Simulation summary

| Formula | Space group | System | Method | Remark | Result |
|---|---|---|---|---|---|
| baddeleyite (ZrO2) | - | Mg_Zr-Ta_Zr complex, charge -1, atom: Ta with 7 O at 1.95 to 2.26 Å, part of the defect | r2SCAN ΔSCF | such values missed their lab check, which had only other elements; the frozen core may make Ta's shifts 10 to 20% too large | ΔEB(Ta 4f) relative to Ta_Zr (q = +1) -0.50 eV; initial-state term of ΔEB(Ta 4f) (reference: Ta on the Zr site, defect charge +1) -0.51 eV; core-hole screening contribution to the Ta 4f binding-energy shift with respect to substitutional Ta_Zr with charge +1 0.01 eV |
| m-HfO2 | - | Sn_Hf-Ta_Hf complex, charge -1, atom: Ta with 7 O at 1.90 to 2.19 Å, part of the defect | PBEsol ΔSCF on r2SCAN geometries | such values missed their lab check, which had only other elements; the frozen core may make Ta's shifts 10 to 20% too large; less sure, as charge may have moved towards the hole | ΔEB(Ta 4f) relative to Ta_Hf (q = +1) -1.29 eV |
| 2H-WSe2 | P63/mmc | Ta_W-H_i complex, 2H polytype, at the measured lattice, charge 0, atom: Ta with 1 H at 1.98 Å, 6 Se at 2.55 to 2.59 Å and 2 W at 3.27 Å, part of the defect | r2SCAN ΔSCF | such values missed their lab check, which had only other elements; the frozen core may make Ta's shifts 10 to 20% too large | ΔEB(Ta 4f) relative to Ta_W (q = -1) 0.68 eV; initial-state term of ΔEB(Ta 4f) (reference: Ta on the W site, defect charge -1) 0.64 eV; core-hole screening contribution to the Ta 4f binding-energy shift with respect to substitutional Ta_W with charge -1 0.04 eV |